Crystal & Case & Theory & d$_{NN}$(Re–S) at q = 0 [angstrom] & Rhenium displacement from the lattice site in the 0 charge state [angstrom] \\
\hline
rhombohedral MoS$_2$ & Re-for-Mo substitution (Re$_{Mo}$) & HSE06 & 2.35 & 0.09 \\